## a-InGaZnO4, Ga atom (bonded to 4 O; 3.85 Å from the defect) at interstitial H (charge +1; as a hydroxyl; nearest metals Zn at 2.3 Å, Ga at 2.5 Å, Zn at 2.6 Å, Ga at 2.7 Å and Zn at 3.4 Å)
LAK on r2SCAN geometries results
remark: such values missed their lab check; a learned potential made the glass
C_Q(⁷¹Ga): -27.8 MHz

## amorphous Ga-Zn-O with Ga:Zn = 5:1, Ga atom (bonded to 4 O; 3.96 Å from the defect) at interstitial H (charge +1; as a hydroxyl; nearest metals Ga at 2.5 Å, Zn at 2.6 Å, Ga at 2.8 Å, Ga at 3.4 Å and Zn at 3.5 Å)
LAK on r2SCAN geometries results
remark: such values missed their lab check; a learned potential made the glass; includes a lasting rearrangement of the glass
C_Q(⁷¹Ga): 20.8 MHz